r²SCAN run on AlRuCoTi (F-43m), evaluated at temperature T = 300 K finished: size of cubic forces relative to harmonic forces in per cent for classical thermal motion = 9, percentage share of four-phonon interactions in the scattering of heat-conducting phonons = 4, percentage of κ_lat carried by phonon coherences = 0.00
r²SCAN + SOC run on Sr3GeO (Imma) (remark: The undoped crystal's own electrons and holes change the coefficient by 10 μV/K or more up to 10¹⁸ per cm³ at 600 K and up to 10¹⁹ at 900 K, and the second set's often at heavier doping and lower temperature too. Those values hang on the gap, and on giving electrons and holes the same relaxation time. r2SCAN usually makes a gap too narrow. HSE06 gives these bands a gap of 0.56 eV) finished: carrier concentration n = p in the undoped material at 300 K = 1.6e+15 cm^-3, carrier concentration n = p in the undoped material at 600 K = 3.2e+17 cm^-3, carrier concentration n = p in the undoped material at 900 K = 2.9e+18 cm^-3
r²SCAN run on Ir2NbScSb2 (Pmn2_1) finished: elastic stiffness constant C44 = 78.8 GPa, elastic stiffness constant C55 = 77.5 GPa, elastic stiffness constant C66 = 66.5 GPa
r²SCAN run on CdMg2O3 (Cc) (remark: signs depend on the cell's orientation) finished: ionic contribution to the electro-optic coefficient r33 = -0.75 pm/V, ionic contribution to the electro-optic coefficient r11 = 0.91 pm/V, ionic contribution to the electro-optic coefficient r62 = -0.80 pm/V, ionic contribution to the electro-optic coefficient r21 = -0.77 pm/V, ionic contribution to the electro-optic coefficient r13 = 0.65 pm/V, ionic contribution to the electro-optic coefficient r23 = 0.56 pm/V
r²SCAN run on Be2PN3 (Cmc2_1) finished: elastic stiffness constant C11 = 507 GPa, elastic stiffness constant C12 = 104 GPa, elastic stiffness constant C13 = 69.2 GPa, elastic stiffness constant C22 = 502 GPa, elastic stiffness constant C23 = 72.4 GPa, elastic stiffness constant C33 = 587 GPa
r²SCAN run on SrAg(SeO3)2 (C2/c), at 600 K finished: a-axis lattice thermal conductivity of a single 100 nm grain = 0.74 W/(m K), b-axis lattice thermal conductivity of a single 100 nm grain = 1.4 W/(m K), lattice thermal conductivity along the c axis within a single 100 nm grain = 1.2 W/(m K)
r²SCAN run on lutetium nickel borocarbide (LuNi2B2C) (I4/mmm) finished: phonon energy at 50% accumulation of the 77 K electrical resistivity = 14 meV
r²SCAN+rVV10 run on Cu2Rb3Cl7 (Ccce) finished: heat capacity per unit mass at constant volume and 298 K = 0.454 J/(g K)
r²SCAN + SOC run on Cu3TlSe2 (C2/m), n-type carriers (remark: The undoped crystal's own electrons and holes change the coefficient by 10 μV/K or more up to 10¹⁸ per cm³ at 300 K, up to 10²⁰ at 600 K and up to 10²⁰ at 900 K, and the second set's often at heavier doping and lower temperature too. Those values hang on the gap, and on giving electrons and holes the same relaxation time. r2SCAN usually makes a gap too narrow. HSE06 gives these bands a gap of 0.62 eV) finished: peak thermoelectric power factor per relaxation time at 300 K = 11 ×10¹⁰ W/(m K² s), peak thermoelectric power factor per relaxation time at 600 K = 31 ×10¹⁰ W/(m K² s), peak thermoelectric power factor per relaxation time at 900 K = 48 ×10¹⁰ W/(m K² s)
r²SCAN run on aluminum oxyfluoride (AlOF) (Pnma), evaluated at temperature T = 600 K finished: size of cubic forces relative to harmonic forces in per cent for classical thermal motion = 19, percentage share of four-phonon interactions in the scattering of heat-conducting phonons = 18, percentage of κ_lat carried by phonon coherences = 35
r²SCAN run on Pd5ScAs (P4/mmm) finished: plasma frequency = 3.1 eV, rms electron speed at EF = 0.51 ×10⁶ m/s, N(EF) for both spins = 0.23 per eV per atom, λe-ph = 0.17, transport e-ph coupling strength (λtr) = 0.15, λtr-weighted median phonon energy = 15 meV
r²SCAN run on strontium trisulfide (SrS3) (P-42_1m), evaluated at temperature T = 300 K finished: κL = 1.5 W/(m K), kL (no isotope scattering) = 1.5 W/(m K), lattice thermal conductivity κL for 100 nm grains = 1.2 W/(m K), lattice thermal diffusivity = 0.90 mm²/s, ρc_v = 1.67 MJ/(m³ K), anharmonic linewidth/frequency (heat-capacity-weighted, %) = 4.2